DFT results

Within rev-vdW-DF2, the band of the Si-O stretch of OH bonded to Ru and Si (one mode per cell) at the reacting site after the step O-Ru(EtCp)* + N2H4 → O-Ru(NHNH2)* + EtCpH (earlier: Ru(EtCp)(dmpd) binds at O-H and loses dmpd as Hdmpd; dmpd = 2,4-dimethylpentadienyl) on α-cristobalite SiO2(101) with 4.9 single silanols per nm² (1.6 nm² cell) (remark: such values missed their lab check in r2SCAN+rVV10; the product may have lower forms) is found to have an ω_harm of 824 cm-1.